{"formula": "LiTlSrO3", "sg": "P2_1/m", "xc": "r2SCAN shifted to the HSE06 gap", "principal refractive index at 589 nm (28° from a)": 2.10, "n (E ∥ b, λ = 589 nm)": 2.14, "n(589 nm) at 42° from c": 2.22}
{"formula": "MnPdAu2", "sg": "I-4m2", "xc": "r²SCAN", "absorptive part of the interband relative permittivity at 0.5 eV": 32, "absorptive part of the interband relative permittivity at 0.75 eV": 18, "absorptive part of the interband relative permittivity at 1 eV": 17, "absorptive part of the interband relative permittivity at 1.25 eV": 14, "absorptive part of the interband relative permittivity at 1.5 eV": 18, "absorptive part of the interband relative permittivity at 2 eV": 16}
{"formula": "MgAl5", "sg": "P1", "xc": "r²SCAN", "density of electronic states at εF [per eV per atom]": 0.38}
{"formula": "NbMnGaC", "sg": "P-3m1", "xc": "r²SCAN", "average atomic basin volume of niobium from Bader analysis [Å³]": 13.4, "average atomic basin volume of manganese from Bader analysis [Å³]": 10.2, "average atomic basin volume of gallium from Bader analysis [Å³]": 18.0, "average atomic basin volume of carbon from Bader analysis [Å³]": 10.4}
{"formula": "CuMn5S8", "sg": "F-43m", "xc": "r²SCAN", "electric field gradient Vzz at Cu [×10²¹ V/m²]": 0.00}
{"formula": "Al2Si4O10(O2)", "sg": "P-1", "xc": "HSE", "calculated direct gap Eg^dir [eV]": 5.73, "calculated energy gap including spin-orbit interaction [eV]": 5.71}
{"formula": "Y5Ir4Ag", "sg": "P4/mmm", "xc": "r²SCAN", "number of 4d electrons per yttrium atom in filled states": 2.1, "Y 4d-band center vs. EF (occupied states) [eV]": -2.74, "number of 5d electrons per iridium atom in filled states": 8.1, "Ir 5d-band center vs. EF (occupied states) [eV]": -2.60, "number of 4d electrons per silver atom in filled states": 9.8, "Ag 4d-band center vs. EF (occupied states) [eV]": -5.29}
{"formula": "NpAl2", "sg": "Fd-3m", "xc": "r²SCAN", "L* (CIELAB colour)": 81, "CIELAB a*": 1, "yellowness (b*)": 1, "metric chroma C*ab": 1}
{"formula": "Pd5Au2Zn2", "sg": "C2/m", "xc": "r²SCAN", "DOS(EF) (with SOC) [per eV per atom]": 0.35}
{"formula": "Fe3Cr2Si3O12", "sg": "Cc", "xc": "r2SCAN+U", "magnetic moment per atom [Bohr magnetons per atom]": 0.9}
{"formula": "orthorhombic WF6", "xc": "r2SCAN+rVV10", "elastic stiffness C11 [GPa]": 32.2, "elastic stiffness C12 [GPa]": 5.8, "elastic stiffness C13 [GPa]": 6.6, "elastic stiffness C22 [GPa]": 32.6, "elastic stiffness C23 [GPa]": 7.6, "elastic stiffness C33 [GPa]": 31.2}
{"formula": "Hf4SnC2Te", "sg": "P-6m2", "xc": "r²SCAN", "E_f [eV/atom]": -0.9}
{"formula": "FeNiPt2", "sg": "P4/mmm", "xc": "r²SCAN", "reflectance at 450 nm [%]": 65, "reflectance at 550 nm [%]": 65, "reflectance at 633 nm [%]": 64, "reflectance at 650 nm [%]": 64}
{"formula": "La2Cu3Sn6", "sg": "Cmcm", "xc": "r²SCAN", "atomic volume [Å3/atom]": 24}
{"formula": "LiSO3F", "sg": "C2/m", "xc": "r2SCAN+rVV10", "in-plane electron effective mass [m_e]": 0.68, "electron effective mass for density of states calculations [m_e]": 0.64, "effective conduction band density of states (300 K) [cm^-3]": 1.3e+19, "CB1–CB2 separation [eV]": 1.80, "hole effective mass [m_e]": 10, "in-plane hole mass [m_e]": 8.5}
{"formula": "Ca2ScPd4Ga3", "sg": "P-4m2", "xc": "r²SCAN", "average atomic basin volume of calcium from Bader analysis [Å³]": 14.2, "average atomic basin volume of scandium from Bader analysis [Å³]": 11.8, "average atomic basin volume of palladium from Bader analysis [Å³]": 24.6, "average atomic basin volume of gallium from Bader analysis [Å³]": 18.4}